Calculated properties

Sr2AgO2F2 in I4/mmm by r2SCAN meta-GGA → reflectivity for light of wavelength 450 nm 4 %, reflectivity for light of wavelength 550 nm 7 %, reflectivity for light of wavelength 633 nm 46 %, reflectivity for light of wavelength 650 nm 49 %
NbRhZn2 in F-43m by r2SCAN meta-GGA → reflectivity for light of wavelength 450 nm 56 %, reflectivity for light of wavelength 550 nm 61 %, reflectivity for light of wavelength 633 nm 71 %, reflectivity for light of wavelength 650 nm 70 %
ScTi4Pt5 in P4/mmm by r2SCAN meta-GGA → reflectivity for light of wavelength 450 nm 47 %, reflectivity for light of wavelength 550 nm 54 %, reflectivity for light of wavelength 633 nm 59 %, reflectivity for light of wavelength 650 nm 60 %
LaCu2As2O4Te2 in C2/m by r2SCAN meta-GGA → reflectivity for light of wavelength 450 nm 30 %, reflectivity for light of wavelength 550 nm 32 %, reflectivity for light of wavelength 633 nm 31 %, reflectivity for light of wavelength 650 nm 29 %
Pd3AuGa2 in Ibam by r2SCAN meta-GGA → reflectivity for light of wavelength 450 nm 51 %, reflectivity for light of wavelength 550 nm 56 %, reflectivity for light of wavelength 633 nm 63 %, reflectivity for light of wavelength 650 nm 63 %
La2Ag6Zn in P-3m1 by r2SCAN meta-GGA → reflectivity for light of wavelength 450 nm 52 %, reflectivity for light of wavelength 550 nm 62 %, reflectivity for light of wavelength 633 nm 70 %, reflectivity for light of wavelength 650 nm 71 %
SrRhAl6 in P4/mmm by r2SCAN meta-GGA → reflectivity for light of wavelength 450 nm 53 %, reflectivity for light of wavelength 550 nm 50 %, reflectivity for light of wavelength 633 nm 51 %, reflectivity for light of wavelength 650 nm 54 %
Sr3Au2Al4 in C2/m by r2SCAN meta-GGA → reflectivity for light of wavelength 450 nm 49 %, reflectivity for light of wavelength 550 nm 56 %, reflectivity for light of wavelength 633 nm 59 %, reflectivity for light of wavelength 650 nm 59 %